According to WC, a neutral Ti vacancy in Sr2Ti2O5 (space group P4/mmm) (36-atom cell, from the pure elements) (remark: doubtful: it includes the strain energy of another functional's geometry) has a formation energy of 3.66 eV.
At the hybrid DFT (HSE06) level, a neutral native La interstitial (Laᵢ) in calcium lanthanum ruthenium oxide CaLa₂RuO₆ (space group P2₁/c, #14) (40-atom supercell, referenced to the pure elements) (remark: doubtful: it includes the strain energy of another functional's geometry) shows a formation energy of 2.20 eV.
At the DFT (r2SCAN) level, a neutral P vacancy (site 2 of 6) in In4GaAlP6 (space group P3m1) (48-atom cell, from the pure elements) (remark: doubtful) shows a formation energy of 2.71 eV.
According to MS-PBEl, a neutral Pt-site vacancy (VPt) in Cs₂PtSSe (space group Imm2, #44) (35-atom supercell, referenced to the pure elements) (remark: doubtful: it includes the strain energy of another functional's geometry) has a formation energy of 2.25 eV.
According to hybrid DFT (HSE06), a neutral native Al interstitial (Alᵢ) in In₃AlAsSb₃ (space group C2, #5) (48-atom supercell, referenced to the pure elements) (remark: doubtful: it includes the strain energy of another functional's geometry) has a formation energy of 2.20 eV.
According to MACE-MPA-0 (machine-learned potential), neutral Ge on the Mn site (GeMn) in Mn₂GeS₄ (space group Fd3̄m, #227) (28-atom supercell, referenced to the pure elements) has a formation energy of 0.95 eV.
According to MS0, neutral Hg on the Sn site (HgSn) in mercury tin sulfide HgSnS (space group P1̄, #2) (36-atom supercell, referenced to the pure elements) (remark: doubtful: it includes the strain energy of another functional's geometry) has a formation energy of 0.57 eV.
At the LAK level, a neutral Y-site vacancy (VY) in Mg₃Y₃PdGa₂ intermetallic (space group P31m, #157) (27-atom supercell, referenced to the pure elements) (remark: doubtful: it includes the strain energy of another functional's geometry) shows a formation energy of 3.48 eV.
At the DFT-PBEsol level, neutral Mn on the Nb site (MnNb) in Nb₂Mn₃Ir intermetallic (space group P6₃/mmc, #194) (36-atom supercell, referenced to the pure elements) (remark: doubtful: the cells may be in different spin or electronic states, so their differences needn't come from the stated change) shows a formation energy of 0.88 eV.
According to hybrid DFT (HSE06), a neutral Ga-site vacancy (VGa) (site 4 of 4) in In₂Ga₂P₃As (space group P1, #1) (32-atom supercell, referenced to the pure elements) (remark: doubtful: it includes the strain energy of another functional's geometry) has a formation energy of 4.45 eV.
At the hybrid DFT (HSE06) level, a neutral native Nb interstitial (Nbᵢ) in yttrium tantalum niobium oxide Y₆TaNbO₁₄ (space group C2/m, #12) (44-atom supercell, referenced to the pure elements) shows a formation energy of 3.19 eV.
At the DFT-PBEsol level, neutral Ni on the Ru site (NiRu) (next to 1 Ni, 5 Ru and 7 Ta) in Ta₅Ru₆Ni intermetallic (space group Immm, #71) (24-atom supercell, referenced to the pure elements) shows a formation energy of 0.49 eV.
According to PET-OMat-S (machine-learned potential), neutral Pd on the Cu site (PdCu) in Pd₂CuIn intermetallic (space group I4/mmm, #139) (32-atom supercell, referenced to the pure elements) has a formation energy of -0.24 eV.
According to PET-OMat-S (machine-learned potential), a neutral H interstitial in CaLa2Se4 (space group P2/m) (28-atom cell, from the pure elements) has a formation energy of 0.90 eV.
According to hybrid DFT (HSE06), a neutral Cu interstitial (Cuᵢ) in TlGeSbBr₆ (space group P312, #149) (27-atom supercell, referenced to the pure elements) (remark: doubtful: it includes the strain energy of another functional's geometry) has a formation energy of 2.07 eV.
According to SevenNet-0 (machine-learned potential), a neutral Ta-on-Zn antisite in TaPd9Zn2 (space group P4/mmm) (48-atom cell, from the pure elements) has a formation energy of -0.65 eV.